Simulation summary

1. BGaAlP3 [Imm2, no. 44], (010) surface, 7.2 Å film: HSE06@PBE calculated band gap 0.97 eV
2. Li2TaNbO6 [R3, no. 146]: r²SCAN calculated band gap 3.97 eV
3. AuCu3O2 [R-3m, no. 166], (0001) surface, 11.6 Å film: PBEsol (remark: doubtful: the gap is so narrow that the bands may be crossed or inverted) calculated band gap 0.11 eV
4. K3NaAu8 [P3m1, no. 156]: PBE calculated band gap 0.00 eV
5. monoclinic NaOH [P21/m, no. 11], (010) surface, 8.4 Å film: r2SCAN+D3(BJ) calculated band gap 3.27 eV
6. Sb2Se2Te [R3m, no. 160]: PBEsol+D3(BJ) calculated band gap 0.43 eV
7. Hf2ZrSe4Te2 [C2/m, no. 12]: vdW-DF-cx calculated band gap 0.00 eV
8. MnFe2Co [P3m1, no. 156], (11-20) surface, 3.7 Å film: PBE (remark: doubtful) calculated band gap 0.00 eV
9. thortveitite-type In2Ge2O7, (110) surface, 10.6 Å film: LDA calculated band gap 1.27 eV [measured: bulk In2Ge2O7 (C2/m): band gap = 4.43 eV]
10. Si3CGe2 [Imm2], (100) surface, 5.4 Å film: PBEsol calculated band gap 0.00 eV
11. Zr2Au [I4/mmm, no. 139], (100) surface, 5.0 Å film: rev-vdW-DF2 calculated band gap 0.00 eV
12. corundum-type In2O3, (0001) surface, 9.8 Å film: PBE0@PBE calculated band gap 3.37 eV [measured: bulk In2O3 (corundum (α), R-3c): optical gap = 3.7 eV]